MnPt₃Cu [Cmcm, #63] by r2SCAN meta-GGA -> bulk modulus K 208 GPa